DFT results

Within HSE06, a neutral Ga-on-Pt antisite defect in monoclinic Rh6PtGa (C2/m) (32-atom cell) is found to have a density of electronic states g(E) within roughly 0.4 eV on either side of the Fermi level of 0.723 states/eV per atom.

Within AM05, a neutral Ni-on-S antisite defect in tetragonal FeNi2S4 (I4_1/amd) (28-atom cell) is found to have a density of electronic states g(E) within roughly 0.4 eV on either side of the Fermi level of 0.642 states/eV per atom, a spin polarization near EF of -28.80 %, a total spin moment ms of the cell of 5.656 μ_B and a largest local magnetic moment (spin contribution) of 2.076 μ_B.

Within r2SCAN+rVV10, a neutral vacant Ce site (17-fold site) in rhombohedral Ce5Fe2B6 (R-3m) (52-atom cell) (remark: doubtful: this method may have relaxed the cell to another structure than the given one) is found to have a density of electronic states g(E) within roughly 0.4 eV on either side of the Fermi level of 1.026 states/eV per atom.

Within r2SCAN, a Ga substitutional on Al in cubic IrCuAl2 (Fm-3m) (1 in 16) is found to have a density of electronic states g(E) within roughly 0.4 eV on either side of the Fermi level of 0.360 states/eV per atom.